When Ba$_3$SnGe$_2$O$_8$ (space group P$\bar{3}$m1) is calculated with r2SCAN meta-GGA, the electron effective mass m* is 1.60 mₑ.